Calculated properties

Ti3VFe2P3 (Amm2) by PBE => density 5.81 g/cm³, energy above competing phases 34 meV/atom, cohesive energy 5.67 eV/atom, states at Fermi level 0.74 per eV per atom
FeBe4Zn (F-43m) by r²SCAN => magnetic moment 0.0 μB/atom